Calculated properties

crystal	symmetry	system	theory	result
SrAu3Ga	I4mm	-	MACE-MPA-0 (machine-learned potential)	minimum optical phonon frequency ω_min at the Γ point (imaginary modes negative) 10.02 cm⁻¹
orthorhombic Ni2 Pt4 Ta1 V1	C222	-	PET-OMat-S (machine-learned potential)	minimum optical phonon frequency ω_min at the Γ point (imaginary modes negative) 71.59 cm⁻¹
SrGaSiH	P3m1	+2.4% biaxial strain in the (10-10) plane, other dimensions held	HSE	minimum optical phonon frequency ω_min at the Γ point (imaginary modes negative) 113.3 cm⁻¹
Sc4RhCu2In	R-3m	-	PET-OMat-S (machine-learned potential)	minimum optical phonon frequency ω_min at the Γ point (imaginary modes negative) 64.24 cm⁻¹
orthorhombic Mg1 S2 Sr1	Pmmn	-	GGA-PBEsol	minimum optical phonon frequency ω_min at the Γ point (imaginary modes negative) 64.49 cm⁻¹; average high-frequency dielectric constant 5.050; long-wavelength index of refraction (isotropic average) 2.247
monoclinic C4 Ta7 V1	Pm	-	PET-MAD-S 1.6 (machine-learned potential)	minimum optical phonon frequency ω_min at the Γ point (imaginary modes negative) 85.37 cm⁻¹
Mg5CuIn	P4/mmm	-	GGA-PBEsol	minimum optical phonon frequency ω_min at the Γ point (imaginary modes negative) 100.1 cm⁻¹
SrCa2N2	P-3m1	-	PET-MAD-S 1.6 (machine-learned potential)	minimum optical phonon frequency ω_min at the Γ point (imaginary modes negative) 99.07 cm⁻¹
rhombohedral Cd4 Mg1 S2 Se3	R3m	-	PET-OMat-S (machine-learned potential)	minimum optical phonon frequency ω_min at the Γ point (imaginary modes negative) 25.82 cm⁻¹
trigonal As2 Ga2 In1 Sb1	P3m1	-	GGA-PBEsol	minimum optical phonon frequency ω_min at the Γ point (imaginary modes negative) 26.94 cm⁻¹
triclinic C4H8N10O8	P-1	-	r2SCAN+D3(BJ)	minimum optical phonon frequency ω_min at the Γ point (imaginary modes negative) 52.27 cm⁻¹
rhombohedral Cu2 Pd3	R-3m	-	MACE-MPA-0 (machine-learned potential)	minimum optical phonon frequency ω_min at the Γ point (imaginary modes negative) 56.33 cm⁻¹
tetragonal Ga1 Ir3 La2 Si4	P-4m2	-	PET-MAD-S 1.6 (machine-learned potential)	minimum optical phonon frequency ω_min at the Γ point (imaginary modes negative) -44.38 cm⁻¹
α-KrF2	I4/mmm	at a pressure of 2 GPa	rVV10	minimum optical phonon frequency ω_min at the Γ point (imaginary modes negative) 168.2 cm⁻¹
KNaSe	P4/nmm	-	GGA-PBEsol	minimum optical phonon frequency ω_min at the Γ point (imaginary modes negative) 80.30 cm⁻¹
monoclinic ordered Si1.5Ge0.5C	Cm	-	SevenNet-l3i5 (machine-learned potential)	minimum optical phonon frequency ω_min at the Γ point (imaginary modes negative) 70.63 cm⁻¹
tetragonal Ba2 O5 Zr2	P4/mmm	-	LDA	minimum optical phonon frequency ω_min at the Γ point (imaginary modes negative) 82.06 cm⁻¹
tetragonal Al1 Na1 Se4 Ti1	I-4	-	GGA-PBEsol	minimum optical phonon frequency ω_min at the Γ point (imaginary modes negative) 40.25 cm⁻¹; strong-absorption edge at α = 10 × 10⁴ cm⁻¹ 1.945 eV; reflectance at 589 nm 30.80 %; optical constant n at 589 nm 3.316; extinction coefficient at 589 nm 0.733; optical constant n at 193 nm 1.860
orthorhombic Ca1 O1 S1	Imm2	-	r2SCAN+D3(BJ)-ATM	minimum optical phonon frequency ω_min at the Γ point (imaginary modes negative) 37.98 cm⁻¹; average high-frequency dielectric constant 4.087; long-wavelength index of refraction (isotropic average) 2.022
orthorhombic C1 S2	Pnma	at a pressure of 0.5 GPa	r2SCAN+D3(BJ)	minimum optical phonon frequency ω_min at the Γ point (imaginary modes negative) 25.96 cm⁻¹
orthorhombic Br1 In1	Cmcm	(010) in-plane biaxial strain of -3%	AM05	minimum optical phonon frequency ω_min at the Γ point (imaginary modes negative) 26.72 cm⁻¹
C4F12O5Sb2	C2/c	at 2 GPa	r2SCAN+D3(BJ)	minimum optical phonon frequency ω_min at the Γ point (imaginary modes negative) 37.29 cm⁻¹
orthorhombic Bi2 Sb1 Zr1	Cmc2_1	-	HSE	minimum optical phonon frequency ω_min at the Γ point (imaginary modes negative) 43.97 cm⁻¹
rhombohedral Mo1 Zr6	R-3	-	PET-OMat-S (machine-learned potential)	minimum optical phonon frequency ω_min at the Γ point (imaginary modes negative) 67.71 cm⁻¹